Calculated properties

Compound  Space group  System  Functional  Remark  E_vac − EF [eV]  measured
ordered Bi2S1.5Te1.5  -  S-site As (As_S) (3-fold site) in a sheet, 1 out of 6  DFT-PBE  doubtful  5.6  -
MoSSe  -  S-site Cl (Cl_S) in a sheet, biaxial ε∥ = +1%, doping level 1 in 12  DFT-PBEsol  doubtful  3.7  -
NiSi2  -  (111) film, about 12 Å thick  rSCAN  -  4.7  -
RhCuAl4  No. 97  (100) surface plane, 9.0 Å thin film  DFT-PBEsol  -  4.3  -
Zr4AgCu  No. 12  (100) surface plane, 17.1 Å thin film  DFT (LDA)  -  4.1  -
TiMoC  P3m1  (11-20) surface, 7.5 Å film  DFT-PBEsol  -  3.6  -
ZrVSi2  Pmn21  (100) surface, 7.3 Å film  WC  -  4.0  -
fcc Ca  -  (110) surface plane, 11.7 Å thin film  DFT-r2SCAN  -  2.9  Ca (Fm-3m): work function 2.8 eV (polycrystal, averaged literature data)
IrPtSi2  No. 26  (010) surface plane, 6.0 Å thin film  optB88-vdW  -  3.7  -
Ga13C2  No. 166  (0001) surface plane, 11.9 Å thin film  DFT-PBEsol  -  3.8  -
ordered Zr0.5Ti0.5Ge0.5Si1.5  No. 5  (100) surface plane, 10.9 Å thin film  DFT-PBE  -  4.0  -
ReCoB  -  (100) film, with a thickness of about 8 Å  DFT (LDA)  -  5.4  -
TiSi  -  (010) film, thickness ~8 Å, Ta replacing the outermost Ti atoms  SCAN  -  4.0  -
Janus PtSSe  No. 156  sheet, 3 monolayers  DFT (LDA)  doubtful  5.6  -
Ti3CN2  No. 164  (10-10) surface plane, 7.8 Å thin film  revPBE  -  3.4  -
HgIn2  -  (100) film, thickness ~9 Å, Au replacing the outermost Hg atoms  vdW-DF-cx  -  4.0  -